Calculated properties

With r2SCAN, we obtain for wurtzite-structure AlN ((0001) film, -1% biaxial strain, homogeneous polarization switching via the h-BN-like structure) (remark: not checked against measurements) an activation barrier for ferroelectric switching of 522.8 meV per formula unit. With LDA, we obtain for Y-substituted polar orthorhombic Hf0.5Zr0.5O2 with Y on 6.25% of cation sites, having compensating vacancies on 1.56% and uncompensated vacancies on 1.56% of its O sites (all stresses relaxed to zero, one SQS model Hf15Zr15Y2O62, homogeneous (not domain-wall) switching with polar and spacer layers swapped) (remark: not checked against measurements; an electronic state is unsure) an activation barrier for ferroelectric switching of 39.5 meV per formula unit, a total energy change on polarization reversal with the dopant configuration frozen of 15.5 meV per formula unit and a switched charge density along c divided by two (Ps) of 48.3 μC/cm2. Calculations on wurtzite AlN with Be on 2.08% of the cation sites and O on 2.08% of the anion sites (stress-free, one quasi-random Al47BeN47O cell, lowest unconstrained path found for polarization reversal in 48 formula units) with r2SCAN (remark: not checked against measurements) yield an activation barrier for ferroelectric switching of 87.6 meV per formula unit. With PBEsol, we obtain for Ni-substituted polar orthorhombic HfO2 with Ni on 3.12% of cation sites and 1.56% of the O sites vacant to compensate it (stress-free, single Hf31NiO63 special quasirandom structure, collective polarization reversal through the nonpolar tetragonal intermediate) (remark: not checked against measurements; the tetragonal structure is distorted) an activation barrier for ferroelectric switching of 69.6 meV per formula unit, a total energy change on polarization reversal with the dopant configuration frozen of 20.4 meV per formula unit and a switched charge density along c divided by two (Ps) of 50.4 μC/cm2. With LDA, we obtain for wurtzite AlN alloyed with Zn and Ta at 8.33% and 4.17% of the cation sites, respectively (σ = 0, Al42Zn4Ta2N48 SQS (one configuration), homogeneous P reversal, wurtzite → h-BN-like → inverted wurtzite) (remark: not checked against measurements) an activation barrier for ferroelectric switching of 179.0 meV per formula unit, a total energy change on polarization reversal with the dopant configuration frozen of 1.7 meV per formula unit and a switched charge density along c divided by two (Ps) of 133.4 μC/cm2. Calculations on wurtzite Al0.75Sc0.25N alloyed with Ca and Zr at 2.08% and 2.08% of the cation sites, respectively (σ = 0, Al34Sc12ZrCaN48 SQS (one configuration), homogeneous P reversal, wurtzite → h-BN-like → inverted wurtzite) with r2SCAN (remark: not checked against measurements) yield an activation barrier for ferroelectric switching of 127.1 meV per formula unit, a total energy change on polarization reversal with the dopant configuration frozen of 9.9 meV per formula unit and a switched charge density along c divided by two (Ps) of 114.6 μC/cm2. Calculations on cadmium-doped wurtzite ZnO (41.7% of cation sites) (σ = 0, Zn28Cd20O48 SQS (one configuration), homogeneous P reversal, wurtzite → h-BN-like → inverted wurtzite) with HSE06 on r2SCAN+rVV10 geometries (remark: not checked against measurements) yield an activation barrier for ferroelectric switching of 103.8 meV per formula unit. Calculations on wurtzite AlN with Mg on 25% of the cation sites and Ta on 12.5% of the cation sites ((0001) film at -2% biaxial strain, one quasi-random Al30Mg12Ta6N48 cell, uniform polarization reversal through the layered hexagonal structure) with r2SCAN (remark: not checked against measurements) yield an activation barrier for ferroelectric switching of 379.8 meV per formula unit, a total energy change on polarization reversal with the dopant configuration frozen of -0.6 meV per formula unit and a switched charge density along c divided by two (Ps) of 132.9 μC/cm2. With r2SCAN, we obtain for Pca2_1 ZrO2:(Gd,Sc) with 3.12% Gd and 3.12% Sc on the cation sublattice and 1.56% charge-compensating V_O on the O sublattice (zero external stress, single Zr30GdScO63 SQS cell, lowest-lying free (unconstrained) switching path found, 32-f.u. cell) (remark: not checked against measurements) an activation barrier for ferroelectric switching of 28.1 meV per formula unit. With HSE06 on r2SCAN+rVV10 geometries, we obtain for wurtzite GaN alloyed with Mg and Ti at 16.7% and 16.7% of the cation sites, respectively (zero external stress, single Ga32Mg8Ti8N48 SQS cell, lowest-lying free (unconstrained) switching path found, 48-f.u. cell) (remark: not checked against measurements) an activation barrier for ferroelectric switching of 87.3 meV per formula unit. With LDA, we obtain for polar orthorhombic (Pca21) HfO2 with Al on 6.25% of the cation sites and compensating vacancies on 1.56% of the O sites, with the dopants filling adjacent cation planes in turn, normal to the polar phase's c axis (stress-free, Hf30Al2O63 cell, lowest unconstrained path found for polarization reversal in 32 formula units) (remark: not checked against measurements) an activation barrier for ferroelectric switching of 50.6 meV per formula unit. With r2SCAN, we obtain for Ba-substituted polar orthorhombic ZrO2 with Ba on 3.12% of cation sites and 1.56% of the O sites vacant to compensate it ((111) film, equibiaxial strain +1%, one SQS realization (Zr31BaO63), lowest unconstrained path found for polarization switching in 32 f.u.) (remark: not checked against measurements) an activation barrier for ferroelectric switching of 41.9 meV per formula unit. Calculations on wurtzite AlN with Lu on 33.3% of the cation sites ((0001) film at +3% biaxial strain, one quasi-random Al32Lu16N48 cell, uniform polarization reversal through the layered hexagonal structure) with PBEsol (remark: not checked against measurements) yield an activation barrier for ferroelectric switching of 121.9 meV per formula unit, a total energy change on polarization reversal with the dopant configuration frozen of 1.4 meV per formula unit and a switched charge density along c divided by two (Ps) of 87.4 μC/cm2. Calculations on polar orthorhombic (Pca21) ZrO2 with In on 12.5% of the cation sites and Ta on 12.5% of the cation sites (stress-free, one quasi-random Zr24In4Ta4O64 cell, uniform polarization reversal through the tetragonal structure) with PBEsol (remark: not checked against measurements) yield an activation barrier for ferroelectric switching of 49.1 meV per formula unit, a total energy change on polarization reversal with the dopant configuration frozen of 0.4 meV per formula unit and a switched charge density along c divided by two (Ps) of 53.0 μC/cm2. With r2SCAN+rVV10, we obtain for gadolinium-doped wurtzite Al0.75Sc0.25N (16.7% of cation sites) (σ = 0, Al28Sc12Gd8N48 SQS (one configuration), homogeneous P reversal, wurtzite → h-BN-like → inverted wurtzite) (remark: not checked against measurements) an activation barrier for ferroelectric switching of 142.2 meV per formula unit and a total energy change on polarization reversal with the dopant configuration frozen of -2.9 meV per formula unit. Calculations on HfO2:Te (Pca2₁, Te on 6.25% of cation sites) (stress-free, single Hf30Te2O64 special quasirandom structure, collective polarization reversal through the nonpolar tetragonal intermediate) with r2SCAN (remark: not checked against measurements; the tetragonal structure is distorted) yield an activation barrier for ferroelectric switching of 98.3 meV per formula unit, a total energy change on polarization reversal with the dopant configuration frozen of 3.0 meV per formula unit and a switched charge density along c divided by two (Ps) of 47.9 μC/cm2.